First-principles data

PET-OMAD-S (machine-learned potential) predicts that WSiC2 (space group Cm) (uniaxial [100] strain of -0.5%) has an energy relative to the unstrained cell of 0.240 meV/atom and a uniaxial stress, positive in tension of -1.302 GPa. MACE-MPA-0 (machine-learned potential) predicts that a two-dimensional (2D) nanosheet of Cr2F3Cl3 (uniaxial strain εyy = +1.6%, y in-plane and ⊥ shortest lattice vector) has an energy relative to the unstrained cell of 1.221 meV/atom and a uniaxial stress, positive in tension of 0.668 N/m. PBE+D3 gives rutile MgF2 (space group P42/mnm) (-2.4% equibiaxial strain in (001)) an energy relative to the unstrained cell of 7.325 meV/atom and a mean in-plane stress, positive in tension of -4.425 GPa. PBEsol gives monoclinic Cu2SnS3 (uniaxial [010] strain of -1.2%) an energy relative to the unstrained cell of 0.768 meV/atom and a uniaxial stress, positive in tension of -0.966 GPa.